DFT results

| Formula | Space group | Theory | Theoretical Eg [eV] |
|---|---|---|---|
| SrCaBiBr | R3m, #160 | DSH | 1.29 |